Ag2In3 (No. 164) by rev-vdW-DF2 → formation energy 0.03 eV/atom
ordered Sc0.375In0.375Ga0.25N (No. 10), (010) biaxial strain, ε = +2.4% by WC → theoretical smallest direct gap 1.296 eV
La3O4I (P4/mmm) by AM05 → theoretical band gap 3.00 eV
Al3PAsSb (C2221) by PET-OMat-S+D3(BJ) (machine-learned potential) → bulk modulus 70 GPa
ordered In0.2Ga0.8P (No. 119) by r²SCAN → lowest optical phonon at the zone centre (negative if imaginary) 65.87 cm⁻¹
W5Ag (No. 65), +2% equibiaxial strain in (001), other strain components zero by HSE06 → lowest optical phonon at the zone centre (negative if imaginary) -54.09 cm⁻¹
MgSnSSe (No. 12) by HSE06 → mean distance from Sn to its 6 nearest neighbours 3.001 Å
Zr4InC2S (No. 187) by PBEsol → density of states within about 0.2 eV of the Fermi level 0.252 states/eV per atom, shear modulus (Hill average) 102.8 GPa, Young's modulus (Hill average) 250.2 GPa, elastic constant C11 286.1 GPa, elastic constant C12 70.78 GPa, elastic constant C13 87.12 GPa
Nb3Al2 (No. 127) by SOGGA → density of states within about 0.2 eV of the Fermi level 0.392 states/eV per atom
BeAg2TiS4 (No. 121) by HSE06 → theoretical smallest direct gap 2.278 eV
Al2SSe2 (No. 9), (010) biaxial strain, ε = +2% by HSE06 → theoretical band gap 3.42 eV
TiFeCoGa (F-43m) by HSEsol → volume 11.5 Å³/atom
Hf3NbC2N2 (No. 65) by r²SCAN → density of states within about 0.2 eV of the Fermi level 0.288 states/eV per atom
InAl5 (No. 123) by N12 → volume 17.5 Å³/atom
SrCaNI (No. 164), (0001) biaxial strain, ε = -1.5% by HSE06 → theoretical band gap 3.09 eV
Ac2SeSBr2 (No. 115), (001) biaxial strain, ε = +1.5% by PBEsol → lowest optical phonon at the zone centre (negative if imaginary) 52.77 cm⁻¹, mean electronic relative permittivity 5.162, long-wavelength refractive index (mean over directions) 2.272, birefringence (extraordinary less ordinary index) -0.124
BaIn2TeSe3 (C2), -3% biaxial strain in the (100) plane, other dimensions held by HSE06 → theoretical band gap 2.38 eV
Ga4BAs5 (No. 160) by r²SCAN → lowest optical phonon at the zone centre (negative if imaginary) 49.02 cm⁻¹
CaMg5Se6 (No. 12), under 8 GPa by r²SCAN → lattice constant a 6.575 Å, lattice constant b 11.39 Å, lattice constant c 6.572 Å, density 4.548 g/cm³, mean distance to the nearest neighbour 2.628 Å, shortest distance from Mg to its first shell of neighbours 2.586 Å
LiTlHfF6 (P312) by r2SCAN+rVV10 → formation energy -3.41 eV/atom
SrPt2Al (No. 166) by r²SCAN → density of states within about 0.2 eV of the Fermi level 0.359 states/eV per atom, mean Fermi velocity 6.468 10⁵ m/s, Drude plasma energy (mean over directions) 5.068 eV, Drude plasma energy (in the basal plane) 5.855 eV, Drude plasma energy (along c) 2.914 eV, resistivity times mean free path, ρλ (mean over directions) 15.59 10⁻¹⁶ Ω m²
ordered CdSiAs0.5P1.5 (No. 5) by PBEsol → mean electron effective mass 0.34 m_e
Co2NiCu3Sn6 (No. 148), under 4 GPa by PBEsol (remark: without LO-TO splitting) → highest zone-center phonon frequency 271 cm-1
LaIrCu (No. 74) by MACE-MPA-0 (machine-learned potential) → formation energy -0.48 eV/atom